Relaxed structures from a DFT study of an α-In2Se3-type monolayer of Ga2SSe2 (Se-Ga-S-Ga-Se from the bottom)

They can include metastable forms, forms that only their symmetry keeps from distorting, and reference structures, such as a clean host or a free molecule. Many lattices were held, and may come from another functional.

A free-standing sheet (2 Ga, 1 S and 2 Se atoms), relaxed in r2SCAN+rVV10 with the lattice free:
5
Lattice="3.2314 -1.8656 0 3.2314 1.8656 0 0 0 21" pbc="T T F"
Se 0 0 7.453
Ga 2.154 0 8.6
S 2.154 0 10.795
Ga 4.308 0 12.305
Se 0 0 13.547

A free-standing sheet (2 Ga, 1 S and 2 Se atoms), relaxed in r2SCAN+rVV10:
5
Lattice="3.2314 -1.8656 0 3.2314 1.8656 0 0 0 21" pbc="T T F"
Se 5.17 0 7.607
Ga 0.862 0 8.825
S 3.016 0 10.5
Ga 5.17 0 12.175
Se 0.862 0 13.393

A free-standing sheet (2 Ga, 1 S and 2 Se atoms), relaxed in r2SCAN+rVV10:
5
Lattice="3.2314 -1.8656 0 3.2314 1.8656 0 0 0 21" pbc="T T F"
Se 0.031 -0.001 7.459
Ga 2.186 -0.001 8.606
S 2.156 -0.001 10.801
Ga 4.275 0.001 12.312
Se 6.432 0.002 13.553

A free-standing sheet (2 Ga, 1 S and 2 Se atoms), relaxed in r2SCAN+rVV10:
5
Lattice="3.2314 -1.8656 0 3.2314 1.8656 0 0 0 21" pbc="T T F"
Se 6.404 0 7.413
Ga 2.095 0 8.56
S 2.154 0 10.754
Ga 4.371 0 12.267
Se 0.056 0 13.507

A free-standing sheet (2 Ga, 1 S and 2 Se atoms), relaxed in r2SCAN+rVV10:
5
Lattice="3.2314 -1.8656 0 3.2314 1.8656 0 0 0 21" pbc="T T F"
Se 2.585 0 7.452
Ga 4.739 0 8.599
S 4.739 0 10.795
Ga 2.585 0 12.308
Se 0.431 0 13.547

A free-standing sheet (2 Ga, 1 S and 2 Se atoms), relaxed in r2SCAN+rVV10 with the lattice free:
5
Lattice="3.1595 -1.8241 0 3.1595 1.8241 0 0 0 21" pbc="T T F"
Se 5.055 0 7.568
Ga 0.843 0 8.822
S 2.949 0 10.5
Ga 5.055 0 12.178
Se 0.843 0 13.432

A free-standing sheet (2 Ga, 1 S and 2 Se atoms), relaxed in r2SCAN+rVV10 with the lattice free:
5
Lattice="3.2536 -1.8785 0 3.2726 1.9114 0 0 0 21" pbc="T T F"
Se 2.569 -1.211 7.391
Ga 1.459 0.699 8.534
S 2.416 0.379 10.5
Ga 4.914 -0.831 12.466
Se 3.869 1.041 13.609

A free-standing sheet (2 Ga, 1 S and 2 Se atoms), relaxed in r2SCAN+rVV10 with the lattice free:
5
Lattice="3.2488 -1.8567 0 3.2488 1.8567 0 0 0 21" pbc="T T F"
Se 6.405 0 7.412
Ga 2.066 0 8.559
S 2.159 0 10.752
Ga 4.44 0 12.269
Se 0.091 0 13.508

A free-standing sheet (2 Ga, 1 S and 2 Se atoms), relaxed in r2SCAN+rVV10 with the lattice free:
5
Lattice="3.2331 -1.8666 0 3.2331 1.8666 0 0 0 21" pbc="T T F"
Se 2.586 0 7.453
Ga 4.742 0 8.599
S 4.742 0 10.795
Ga 2.586 0 12.307
Se 0.431 0 13.546

A free-standing sheet (2 Ga, 1 S and 2 Se atoms), relaxed in r2SCAN+rVV10:
5
Lattice="3.2314 -1.8656 0 3.2314 1.8656 0 0 0 21" pbc="T T F"
Se 2.55 -1.2 7.373
Ga 1.439 0.68 8.538
S 2.399 0.356 10.5
Ga 4.87 -0.84 12.462
Se 3.822 1.003 13.627

A free-standing sheet (2 Ga, 1 S and 2 Se atoms), relaxed in r2SCAN+rVV10 while held at one point of the path of reversal:
5
Lattice="3.2314 -1.8656 0 3.2314 1.8656 0 0 0 21" pbc="T T F"
Se 2.55 -1.2 7.378
Ga 1.439 0.68 8.544
S 2.4 0.358 10.505
Ga 4.87 -0.84 12.467
Se 3.821 1.003 13.632

A free-standing sheet (2 Ga, 1 S and 2 Se atoms), relaxed in r2SCAN with the lattice free:
5
Lattice="3.2458 -1.874 0 3.2458 1.874 0 0 0 21" pbc="T T F"
Se 0 0 7.482
Ga 2.164 0 8.623
S 2.164 0 10.821
Ga 4.328 0 12.336
Se 0 0 13.571

A free-standing sheet (2 Ga, 1 S and 2 Se atoms), relaxed in r2SCAN:
5
Lattice="3.2458 -1.874 0 3.2458 1.874 0 0 0 21" pbc="T T F"
Se 5.193 0 7.608
Ga 0.866 0 8.82
S 3.029 0 10.5
Ga 5.193 0 12.18
Se 0.866 0 13.392

A free-standing sheet (2 Ga, 1 S and 2 Se atoms), relaxed in r2SCAN:
5
Lattice="3.2458 -1.874 0 3.2458 1.874 0 0 0 21" pbc="T T F"
Se 0.033 -0.002 7.461
Ga 2.197 -0.001 8.602
S 2.167 -0.002 10.801
Ga 4.292 0.002 12.316
Se 6.458 0.002 13.551

A free-standing sheet (2 Ga, 1 S and 2 Se atoms), relaxed in r2SCAN:
5
Lattice="3.2458 -1.874 0 3.2458 1.874 0 0 0 21" pbc="T T F"
Se 6.432 0 7.415
Ga 2.103 0 8.556
S 2.161 0 10.753
Ga 4.393 0 12.27
Se 0.058 0 13.505

A free-standing sheet (2 Ga, 1 S and 2 Se atoms), relaxed in r2SCAN:
5
Lattice="3.2458 -1.874 0 3.2458 1.874 0 0 0 21" pbc="T T F"
Se 2.597 0 7.455
Ga 4.761 0 8.596
S 4.761 0 10.795
Ga 2.597 0 12.311
Se 0.433 0 13.544

A free-standing sheet (2 Ga, 1 S and 2 Se atoms), relaxed in r2SCAN with the lattice free:
5
Lattice="3.1721 -1.8314 0 3.1721 1.8314 0 0 0 21" pbc="T T F"
Se 5.075 0 7.568
Ga 0.846 0 8.816
S 2.961 0 10.5
Ga 5.075 0 12.184
Se 0.846 0 13.432

A free-standing sheet (2 Ga, 1 S and 2 Se atoms), relaxed in r2SCAN with the lattice free:
5
Lattice="3.2728 -1.8895 0 3.2912 1.9214 0 0 0 21" pbc="T T F"
Se 2.601 -1.199 7.387
Ga 1.484 0.721 8.521
S 2.411 0.391 10.5
Ga 4.935 -0.86 12.479
Se 3.884 1.022 13.613

A free-standing sheet (2 Ga, 1 S and 2 Se atoms), relaxed in r2SCAN with the lattice free:
5
Lattice="3.2813 -1.8572 0 3.2813 1.8572 0 0 0 21" pbc="T T F"
Se 6.402 0 7.413
Ga 2.013 0 8.553
S 2.162 0 10.744
Ga 4.574 0 12.28
Se 0.162 0 13.51

A free-standing sheet (2 Ga, 1 S and 2 Se atoms), relaxed in r2SCAN with the lattice free:
5
Lattice="3.2474 -1.8749 0 3.2474 1.8749 0 0 0 21" pbc="T T F"
Se 2.598 0 7.456
Ga 4.763 0 8.596
S 4.763 0 10.795
Ga 2.598 0 12.311
Se 0.433 0 13.543

A free-standing sheet (2 Ga, 1 S and 2 Se atoms), relaxed in r2SCAN:
5
Lattice="3.2458 -1.874 0 3.2458 1.874 0 0 0 21" pbc="T T F"
Se 2.57 -1.198 7.37
Ga 1.454 0.688 8.528
S 2.394 0.367 10.5
Ga 4.891 -0.854 12.472
Se 3.838 0.997 13.63

A free-standing sheet (2 Ga, 1 S and 2 Se atoms), relaxed in r2SCAN while held at one point of the path of reversal:
5
Lattice="3.2458 -1.874 0 3.2458 1.874 0 0 0 21" pbc="T T F"
Se 2.569 -1.199 7.375
Ga 1.453 0.688 8.533
S 2.392 0.364 10.505
Ga 4.893 -0.851 12.477
Se 3.839 0.998 13.635

A free-standing sheet (2 Ga, 1 S and 2 Se atoms), relaxed in PBEsol:
5
Lattice="3.2267 -1.8629 0 3.2267 1.8629 0 0 0 21" pbc="T T F"
Se 5.163 0 7.614
Ga 0.86 0 8.842
S 3.012 0 10.5
Ga 5.163 0 12.158
Se 0.86 0 13.386

A free-standing sheet (2 Ga, 1 S and 2 Se atoms), relaxed in PBEsol:
5
Lattice="3.2267 -1.8629 0 3.2267 1.8629 0 0 0 21" pbc="T T F"
Se 0.001 0 7.406
Ga 2.152 0 8.567
S 2.151 0 10.768
Ga 4.302 0 12.254
Se 6.453 0 13.505

A free-standing sheet (2 Ga, 1 S and 2 Se atoms), relaxed in PBEsol:
5
Lattice="3.2267 -1.8629 0 3.2267 1.8629 0 0 0 21" pbc="T T F"
Se 2.581 0 7.45
Ga 4.732 0 8.611
S 4.732 0 10.812
Ga 2.581 0 12.3
Se 0.43 0 13.549

A free-standing sheet (2 Ga, 1 S and 2 Se atoms), relaxed in PBEsol with the lattice free:
5
Lattice="3.1513 -1.8194 0 3.1513 1.8194 0 0 0 21" pbc="T T F"
Se 5.042 0 7.57
Ga 0.84 0 8.837
S 2.941 0 10.5
Ga 5.042 0 12.163
Se 0.84 0 13.43

A free-standing sheet (2 Ga, 1 S and 2 Se atoms), relaxed in PBEsol with the lattice free:
5
Lattice="3.2401 -1.8707 0 3.2641 1.9123 0 0 0 21" pbc="T T F"
Se 2.534 -1.226 7.401
Ga 1.43 0.678 8.559
S 2.446 0.36 10.5
Ga 4.902 -0.791 12.441
Se 3.863 1.076 13.599

A free-standing sheet (2 Ga, 1 S and 2 Se atoms), relaxed in PBEsol with the lattice free:
5
Lattice="3.2265 -1.8628 0 3.2265 1.8628 0 0 0 21" pbc="T T F"
Se 0 0 7.406
Ga 2.151 0 8.567
S 2.151 0 10.768
Ga 4.302 0 12.254
Se 0 0 13.505

A free-standing sheet (2 Ga, 1 S and 2 Se atoms), relaxed in PBEsol with the lattice free:
5
Lattice="3.2292 -1.8644 0 3.2292 1.8644 0 0 0 21" pbc="T T F"
Se 2.583 0 7.452
Ga 4.736 0 8.611
S 4.736 0 10.812
Ga 2.583 0 12.299
Se 0.431 0 13.547

A free-standing sheet (2 Ga, 1 S and 2 Se atoms), relaxed in PBEsol:
5
Lattice="3.2267 -1.8629 0 3.2267 1.8629 0 0 0 21" pbc="T T F"
Se 2.517 -1.227 7.387
Ga 1.405 0.646 8.565
S 2.433 0.334 10.5
Ga 4.875 -0.795 12.435
Se 3.827 1.042 13.613

A free-standing sheet (2 Ga, 1 S and 2 Se atoms), relaxed in PBEsol while held at one point of the path of reversal:
5
Lattice="3.2267 -1.8629 0 3.2267 1.8629 0 0 0 21" pbc="T T F"
Se 2.518 -1.225 7.392
Ga 1.406 0.649 8.57
S 2.431 0.331 10.505
Ga 4.876 -0.796 12.44
Se 3.827 1.042 13.618

A free-standing sheet (2 Ga, 1 S and 2 Se atoms), relaxed in LDA:
5
Lattice="3.1963 -1.8454 0 3.1963 1.8454 0 0 0 21" pbc="T T F"
Se 5.114 0 7.634
Ga 0.852 0 8.857
S 2.983 0 10.5
Ga 5.114 0 12.143
Se 0.852 0 13.366

A free-standing sheet (2 Ga, 1 S and 2 Se atoms), relaxed in LDA:
5
Lattice="3.1963 -1.8454 0 3.1963 1.8454 0 0 0 21" pbc="T T F"
Se 0.001 0 7.427
Ga 2.131 0 8.58
S 2.131 0 10.767
Ga 4.261 0 12.24
Se 6.392 0 13.486

A free-standing sheet (2 Ga, 1 S and 2 Se atoms), relaxed in LDA:
5
Lattice="3.1963 -1.8454 0 3.1963 1.8454 0 0 0 21" pbc="T T F"
Se 2.557 0 7.471
Ga 4.688 0 8.623
S 4.688 0 10.81
Ga 2.557 0 12.285
Se 0.426 0 13.528

A free-standing sheet (2 Ga, 1 S and 2 Se atoms), relaxed in LDA with the lattice free:
5
Lattice="3.1023 -1.7911 0 3.1023 1.7911 0 0 0 21" pbc="T T F"
Se 4.964 0 7.566
Ga 0.827 0 8.871
S 2.896 0 10.5
Ga 4.964 0 12.129
Se 0.827 0 13.434

A free-standing sheet (2 Ga, 1 S and 2 Se atoms), relaxed in LDA with the lattice free:
5
Lattice="3.2045 -1.8501 0 3.2304 1.895 0 0 0 21" pbc="T T F"
Se 2.488 -1.233 7.429
Ga 1.4 0.651 8.581
S 2.435 0.349 10.5
Ga 4.86 -0.755 12.419
Se 3.832 1.094 13.571

A free-standing sheet (2 Ga, 1 S and 2 Se atoms), relaxed in LDA with the lattice free:
5
Lattice="3.1964 -1.8453 0 3.1964 1.8453 0 0 0 21" pbc="T T F"
Se 0 0 7.427
Ga 2.131 0 8.58
S 2.131 0 10.767
Ga 4.262 0 12.24
Se 0 0 13.486

A free-standing sheet (2 Ga, 1 S and 2 Se atoms), relaxed in LDA with the lattice free:
5
Lattice="3.1989 -1.8469 0 3.1989 1.8469 0 0 0 21" pbc="T T F"
Se 2.559 0 7.472
Ga 4.692 0 8.623
S 4.692 0 10.81
Ga 2.559 0 12.284
Se 0.427 0 13.527

A free-standing sheet (2 Ga, 1 S and 2 Se atoms), relaxed in LDA:
5
Lattice="3.1963 -1.8454 0 3.1963 1.8454 0 0 0 21" pbc="T T F"
Se 2.475 -1.237 7.416
Ga 1.376 0.618 8.587
S 2.423 0.323 10.5
Ga 4.841 -0.762 12.413
Se 3.8 1.058 13.584

A free-standing sheet (2 Ga, 1 S and 2 Se atoms), relaxed in LDA while held at one point of the path of reversal:
5
Lattice="3.1963 -1.8454 0 3.1963 1.8454 0 0 0 21" pbc="T T F"
Se 2.475 -1.236 7.421
Ga 1.376 0.618 8.591
S 2.422 0.322 10.505
Ga 4.842 -0.762 12.419
Se 3.801 1.058 13.589

A free-standing sheet (2 Ga, 1 S and 2 Se atoms), loosely relaxed in r2SCAN+rVV10:
5
Lattice="3.2314 -1.8656 0 3.2314 1.8656 0 0 0 21" pbc="T T F"
Se 2.908 -0.892 7.347
Ga 1.805 0.928 8.514
S 5.493 -0.101 10.501
Ga 1.766 0.939 12.485
Se 2.87 -0.88 13.653

A free-standing sheet (2 Ga, 1 S and 2 Se atoms), loosely relaxed in r2SCAN+rVV10:
5
Lattice="3.2314 -1.8656 0 3.2314 1.8656 0 0 0 21" pbc="T T F"
Se 2.495 -1.253 7.373
Ga 1.387 0.589 8.534
S 2.208 1.028 10.528
Ga 1.488 0.207 12.457
Se 3.668 0.235 13.627
